Calculated properties

| Formula | Symmetry | Theory | Maximum longitudinal piezoelectric modulus e [C/m2] | Maximum longitudinal piezoelectric strain constant [pC/N] | max. shear d coefficient [pC/N] | Absolute value of the hydrostatic piezoelectric charge coefficient [pC/N] | Maximum g_33 over all directions [mV m/N] | Maximum piezoelectric coupling k² for the thickness mode [%] |
|---|---|---|---|---|---|---|---|---|
| MgBeS2 | I-42d | r2SCAN | 0.19 | 2.1 | 7.2 | 0.0 | 32.8 | 0.4 |
| ordered CuGa0.5Al0.5SeS | C2 | r2SCAN | 0.07 | 0.8 | 1.6 | 0.1 | 9.9 | 0.0 |